formula & case & method & remark & segregation energy at the most stable site, relative to an interstitial site in bulk Mo (negative = favorable segregation) [eV] \\
\hline
H solute at the Σ11 (332)/[11̄0] symmetrical tilt grain boundary of bcc Mo & one solute atom per 0.93 nm² & PBEsol & the same calculation in r2SCAN missed its lab check & -0.85 \\